Calculated properties

Fr2Se, film with its surfaces parallel to the (110) planes, thickness ~15 Å, Cs replacing the outermost Fr atoms / DFT-PBEsol / calculated minimum direct band gap 1.424 eV
monoclinic Cs2HfCl4Br2 (100) [C2/m, no. 12], 12.7 Å thick film / HISS+SOC / calculated minimum direct band gap 5.611 eV
tetragonal Cs2CaI4 (100) [I4/mmm, no. 139], 15.1 Å thick film / DFT-HSE06 / calculated minimum direct band gap 4.635 eV
tetragonal Cs2Rb2OAt2 (100) [I4/mmm, no. 139], 5.7 Å thick film / TASK (remark: doubtful: the result may have an error that comes from the set-up or the analysis) / calculated minimum direct band gap 2.474 eV